Calculated properties

polar Pca2₁ phase of ZrO2 with 3.12 cat.% Zn and compensating vacancies on 1.56% of O sites, (001) film, +2% biaxial strain, one Zr31ZnO63 SQS by r2SCAN+rVV10 => average Born effective charge of Zn 2.39 e, average Born effective charge of Zr 5.34 e, average Born effective charge of O -2.67 e
Ca-doped wurtzite ZnS with Ca on 4.17% of cation sites, no applied stress, one SQS realization with cell contents Zn46Ca2S48 by r2SCAN+rVV10 => average Z*_Born(Zn) for directions perpendicular to c 1.93 e, mean Born dynamical charge of Zn along [0001] or [001] (c axis) 2.02 e, average Z*_Born(Ca) for directions perpendicular to c 2.15 e, mean Born dynamical charge of Ca along [0001] or [001] (c axis) 2.32 e, average Z*_Born(S) for directions perpendicular to c -1.94 e, mean Born dynamical charge of S along [0001] or [001] (c axis) -2.03 e
wurtzite Zn0.67Mg0.33O doped with Sc (8.33% of cation sites), charge-compensated by cation vacancies (4.17% of cation sites), no applied stress, one SQS realization with cell contents Zn26Mg16Sc4O48 by r2SCAN+rVV10 => average Z*_Born(Zn) for directions perpendicular to c 2.01 e, mean Born dynamical charge of Zn along [0001] or [001] (c axis) 2.05 e, average Z*_Born(Mg) for directions perpendicular to c 1.89 e, mean Born dynamical charge of Mg along [0001] or [001] (c axis) 2.03 e, average Z*_Born(Sc) for directions perpendicular to c 3.16 e, mean Born dynamical charge of Sc along [0001] or [001] (c axis) 3.54 e